{"formula": "KSrSb", "sg": "F-43m, no. 216", "xc": "r²SCAN", "K0 [GPa]": 23}
{"formula": "LiV2O2F2", "sg": "I41md", "xc": "r2SCAN+U", "K0 [GPa]": 81}
{"formula": "LaMn2P2", "sg": "I4/mmm, no. 139", "xc": "r²SCAN", "K0 [GPa]": 79}
{"formula": "MoSiO5", "sg": "P4/n", "xc": "r²SCAN", "K0 [GPa]": 40}
{"formula": "Fe4Ru3Pd", "sg": "P-6m2, no. 187", "xc": "r²SCAN", "K0 [GPa]": 196}
{"formula": "Cu(SO2)4(AsF6)2", "sg": "P21/c, no. 14", "xc": "r2SCAN+rVV10", "K0 [GPa]": 18}
{"formula": "HfFeB2", "sg": "Pnma, no. 62", "xc": "r²SCAN", "K0 [GPa]": 211}
{"formula": "Mg2Mn3Ga", "sg": "R-3m, no. 166", "xc": "r²SCAN", "K0 [GPa]": 60}
{"formula": "NiMnTi2O6", "sg": "R3", "xc": "r2SCAN+U", "K0 [GPa]": 188}
{"formula": "Na2Ba9Ni4O18", "sg": "P321, no. 150", "xc": "r²SCAN", "K0 [GPa]": 96}
{"formula": "AlPON2", "sg": "C2/c, no. 15", "xc": "r²SCAN", "K0 [GPa]": 240}
{"formula": "Fe4CoB3", "sg": "I4/mcm, no. 140", "xc": "GGA-PBEsol", "K0 [GPa]": 268}
{"formula": "Sc12Co7B16", "sg": "P6/mmm, no. 191", "xc": "r²SCAN", "K0 [GPa]": 163}
{"formula": "NbMnFeAl", "sg": "F-43m, no. 216", "xc": "r²SCAN", "K0 [GPa]": 144}
{"formula": "MgB12H9", "sg": "P-3m1, no. 164", "xc": "r²SCAN", "K0 [GPa]": 41}
{"formula": "La2Tc2O7", "sg": "Fd-3m, no. 227", "xc": "r²SCAN", "K0 [GPa]": 189}
{"formula": "NiMo2O4", "sg": "Cc, no. 9", "xc": "r2SCAN+U", "K0 [GPa]": 150}
{"formula": "VRh2Pt", "sg": "P4/mmm, no. 123", "xc": "r²SCAN", "K0 [GPa]": 266}
{"formula": "Ba2GeS4", "sg": "Pnma, no. 62", "xc": "r²SCAN", "K0 [GPa]": 35}
{"formula": "NiPd6Se4", "sg": "P21212", "xc": "r²SCAN", "K0 [GPa]": 115}
{"formula": "Mn4Fe3Se8", "sg": "P-3m1, no. 164", "xc": "r²SCAN", "K0 [GPa]": 69}
{"formula": "RbNiO2", "sg": "P-1, no. 2", "xc": "r²SCAN", "K0 [GPa]": 56}
{"formula": "La2FeGa6", "sg": "Fm-3m, no. 225", "xc": "GGA-PBEsol", "K0 [GPa]": 85}
{"formula": "Fe4Rh", "sg": "I4/m", "xc": "r²SCAN", "K0 [GPa]": 192}